First-principles data

With r2SCAN, we obtain for Ga8Ni4Ca (I4/mmm, tetragonal) a colour CIELAB (L*) of 76, a colour CIELAB (a*) of 2, a colour CIELAB (b*) of -2 and a colour CIELAB (C*) of 3.

Calculations on Sc6GeP2Se3 (C2/m) with r2SCAN yield a nearest neighbours (Sc–P) of 2.62 Å, a nearest neighbours (Sc–Ge) of 2.66 Å and a nearest neighbours (Sc–Se) of 2.76 Å.

Calculations on ordered Ta0.75Nb0.25Mo2 (Immm, orthorhombic) with r2SCAN yield a states at the Fermi level per eV per atom of its element (Ta 5d) of 0.32, a states at the Fermi level per eV per atom of its element (Nb 4d) of 0.34 and a states at the Fermi level per eV per atom of its element (Mo 4d) of 0.32.

Calculations on Co4CaB4 (P42/n, tetragonal) with r2SCAN yield a states at the Fermi level of 0.31 per eV per atom.